| Formula | Symmetry | Method | Plasma frequency [eV] | Rms Fermi velocity [×10⁵ m/s] | Resistivity times mean free path [×10⁻¹⁶ Ω m²] | Lowest plasma frequency [eV] | Highest plasma frequency [eV] | Resistivity times mean free path along best axis [×10⁻¹⁶ Ω m²] |
|---|---|---|---|---|---|---|---|---|
| Hf3Po2 | I4/mmm | r2SCAN+rVV10 | 2.97 | 3.83 | 23.1 | 1.18 | 3.54 | 16.6 |
| Mg3Ir | Pnma | DFT (r2SCAN) | 4.11 | 6.14 | 18.8 | 3.98 | 4.33 | 17.3 |
| CaScTe2 | R-3m | r2SCAN+rVV10 | 3.52 | 4.85 | 20.1 | 2.82 | 3.82 | 17.1 |
| La2Co2Ga2C | C2/m | DFT (r2SCAN) | 2.02 | 2.48 | 33.1 | 1.66 | 2.31 | 26.7 |
| SrScIn2 | Pmma | DFT (r2SCAN) | 3.53 | 4.78 | 20.7 | 3.14 | 4.18 | 16.1 |
| InGa3Al | C2/m | DFT (r2SCAN) | 6.57 | 10.2 | 12.3 | 6.04 | 7.39 | 10.3 |
| Ti6RhPd5 | Immm | DFT (r2SCAN) | 4.19 | 3.60 | 10.9 | 3.97 | 4.34 | 10.1 |
| YAg2Zn | Cmcm | DFT (r2SCAN) | 4.97 | 5.58 | 12.1 | 4.72 | 5.23 | 10.6 |
| ScRh2P2 | I4/mmm | DFT (r2SCAN) | 4.26 | 4.97 | 15.3 | 2.88 | 6.15 | 7.57 |
| CoPtGe4 | R-3m | DFT (r2SCAN) | 4.81 | 7.96 | 17.7 | 4.38 | 5.01 | 16.7 |
| Ti4Nb4Ru | Fmmm | DFT (r2SCAN) | 3.39 | 2.50 | 11.8 | 3.27 | 3.48 | 11.2 |
| V12Al3C8 | P6_3/mcm | DFT (r2SCAN) | 2.74 | 2.60 | 18.7 | 1.12 | 3.26 | 13.5 |
| Y2Pd2In | P4/mbm | DFT (r2SCAN) | 3.58 | 4.52 | 19.5 | 3.15 | 4.30 | 14.8 |
| Sc2Pd2Si | C2/c | DFT (r2SCAN) | 2.37 | 2.84 | 26.4 | 2.02 | 2.76 | 20.7 |
| La2YHfAs4 | P2/m | r2SCAN+rVV10 | 3.69 | 7.47 | 27.1 | 3.62 | 3.77 | 26.2 |
| ordered Mg1.5Zn2.5Ga | C2/c | DFT (r2SCAN) | 5.35 | 8.11 | 15.0 | 4.67 | 5.93 | 13.1 |